First-principles data

r2SCAN predicts that wurtzite GaP in P63mc (remark: doubtful: it includes the strain energy of another functional's geometry) has an E − EZB of 9.43 meV/atom.
PET-OMAD-S (machine-learned potential) gives 4H-SiC in P6_3mc, No. 186 (starting from P63mc structure 1) an E − EZB of 2.40 meV/atom.
r2SCAN predicts that SnGe in P6_3mc, No. 186 (remark: doubtful: it includes the strain energy of another functional's geometry) has an E − EZB of 15.82 meV/atom.
PET-OMAD-S+D3(BJ) (machine-learned potential) gives wurtzite ZnSe in P63mc an E − EZB of 3.63 meV/atom.
r2SCAN+D3(BJ) gives wurtzite MgSe in P63mc an E − EZB of -5.10 meV/atom.
LDA gives wurtzite AlSb (remark: doubtful: it includes the strain energy of another functional's geometry) an E − EZB of 5.96 meV/atom.
PBE predicts that CdS in P6_3/mmc, No. 194 has an E − EZB of 176.1 meV/atom.
PBEsol predicts that 2H-AlP has an E − EZB of 3.19 meV/atom.